DFT results

DFT-r2SCAN run on VCo₇ (Fm-3m) finished: E_form = 0.0 eV/atom
DFT-r2SCAN run on Ba₂CuS₃ (Immm) finished: E_form = -1.7 eV/atom
DFT-r2SCAN run on HoIrSi2 (Cmcm) finished: E_form = -1.0 eV/atom
DFT-r2SCAN run on MgGaAlTe₄ (I-4) finished: E_form = -0.7 eV/atom
r2SCAN+U run on Ca₂VO₃ (C2/m) finished: E_form = -2.9 eV/atom
DFT-r2SCAN run on Tb₃MoB₇ (Cmcm) finished: E_form = -0.6 eV/atom
DFT-r2SCAN run on CaGeF₆ (Fm-3m) finished: E_form = -3.3 eV/atom
r2SCAN+rVV10 run on Na₅CuI₄ (I4/mmm) finished: E_form = -1.0 eV/atom
DFT-r2SCAN run on BaSi₂B₂O₈ (Pnma) finished: E_form = -3.0 eV/atom
DFT-r2SCAN run on YRhGa (Pnma) finished: E_form = -0.9 eV/atom
DFT-r2SCAN run on Sr₆CdZr(BO₃)₆ (R-3) finished: E_form = -3.0 eV/atom
DFT-r2SCAN run on Sc₃PS₂ (Immm) finished: E_form = -2.0 eV/atom